Computed values

compound; symmetry; system; expt.; functional; remark; result
TiMo2; Fmmm; +1.5% biaxial strain in the (010) plane; -; rSCAN; -; "density of states within about 0.2 eV of the Fermi level 0.981 states/eV per atom; mean Fermi velocity 4.738 10⁵ m/s"
ice VIII (H2O); -; +1% (001) biaxial strain, out-of-plane dimension fixed; unstrained H2O (ice, P63/mmc): static permittivity = 92.6 (polycrystal, 273 K, low-frequency limit, from Curie-Weiss fit); PBE+D3(BJ); -; static permittivity 4.6
orthorhombic Mo1 O6 W1; Cmm2, orthorhombic; +1.5% uniaxial strain parallel to [001]; -; DFT (r2SCAN); doubtful; hole mass (harmonic mean over directions) 1.597 m_e
tetragonal Hf1 Si2 Ta1; P4/mmm, tetragonal; -; -; DFT (LDA); -; volume 17.2 Å³ per atom
Eu2Cu9Co3As7; P-6; -; -; PBE+U; -; largest spin moment on one atom 6.720 μB
VFe3N; P4/mmm; -0.5% biaxial strain in the (110) plane; -; DFT (r2SCAN); doubtful; net moment 1.17 μB per atom
orthorhombic O2 Se1 Sn1 Ti1; Pmm2, orthorhombic; -; -; DFT (LDA); without LO-TO splitting; top optical phonon 751 cm⁻¹
orthorhombic S1 Se1 Zr1; I212121, orthorhombic; -; -; MACE-MPA-0 (machine-learned potential); -; volume 33.7 Å³ per atom